{"formula": "Ni5FeO4(BO3)2", "sg": "Pmc21", "xc": "r²SCAN+U", "electric field gradient V_zz at Fe [×10²¹ V/m²]": 5.52, "EFG asymmetry (Fe)": 0.78}
{"formula": "Hf3GaCN", "sg": "P-3m1", "xc": "DFT-r2SCAN", "electric field gradient V_zz at Ga [×10²¹ V/m²]": -15.5, "EFG asymmetry (Ga)": 0.00, "magnitude of e²qQ/h at the Ga site [MHz]": 63.9, "position of the highest-frequency peak in the gallium NQR spectrum [MHz]": 32.0, "electric field gradient V_zz at C [×10²¹ V/m²]": 0.60, "EFG asymmetry (C)": 0.00}
{"formula": "Sc5Ir6Ga", "sg": "Immm", "xc": "DFT-r2SCAN", "electric field gradient V_zz at Ga [×10²¹ V/m²]": -0.53, "EFG asymmetry (Ga)": 0.41, "magnitude of e²qQ/h at the Ga site [MHz]": 2.20, "position of the highest-frequency peak in the gallium NQR spectrum [MHz]": 1.13}
{"formula": "CsGeTaS5", "sg": "P-1", "xc": "r²SCAN+rVV10", "electric field gradient V_zz at Cs [×10²¹ V/m²]": 4.34, "EFG asymmetry (Cs)": 0.74, "magnitude of e²qQ/h at the Cs site [MHz]": 0.360, "position of the highest-frequency peak in the cesium NQR spectrum [MHz]": 0.073, "electric field gradient V_zz at Ge [×10²¹ V/m²]": 5.67, "EFG asymmetry (Ge)": 0.60}
{"formula": "TiVZn2", "sg": "P4/mmm", "xc": "DFT-r2SCAN", "electric field gradient V_zz at Ti [×10²¹ V/m²]": 1.81, "EFG asymmetry (Ti)": 0.31, "magnitude of e²qQ/h at the Ti site [MHz]": 10.8, "position of the highest-frequency peak in the titanium NQR spectrum [MHz]": 2.29, "electric field gradient V_zz at V [×10²¹ V/m²]": -0.27, "EFG asymmetry (V)": 0.72}
{"formula": "V2ZnAl", "sg": "P4/mmm", "xc": "DFT-r2SCAN", "electric field gradient V_zz at V [×10²¹ V/m²]": -0.20, "EFG asymmetry (V)": 0.52, "magnitude of e²qQ/h at the V site [MHz]": 0.256, "position of the highest-frequency peak in the vanadium NQR spectrum [MHz]": 0.053, "electric field gradient V_zz at Zn [×10²¹ V/m²]": -5.78, "EFG asymmetry (Zn)": 0.00}
{"formula": "CaFeB14", "sg": "Imma", "xc": "DFT-r2SCAN", "electric field gradient V_zz at Ca [×10²¹ V/m²]": 3.37, "EFG asymmetry (Ca)": 0.42, "magnitude of e²qQ/h at the Ca site [MHz]": 3.32, "position of the highest-frequency peak in the calcium NQR spectrum [MHz]": 0.699, "electric field gradient V_zz at Fe [×10²¹ V/m²]": 4.36, "EFG asymmetry (Fe)": 0.60}
{"formula": "Li4CuNBr2", "sg": "Immm", "xc": "DFT-r2SCAN", "electric field gradient V_zz at Li [×10²¹ V/m²]": -0.32, "EFG asymmetry (Li)": 0.19, "magnitude of e²qQ/h at the Li site [MHz]": 0.313, "position of the highest-frequency peak in the lithium NQR spectrum [MHz]": 0.157, "electric field gradient V_zz at Cu [×10²¹ V/m²]": -10.4, "EFG asymmetry (Cu)": 0.15}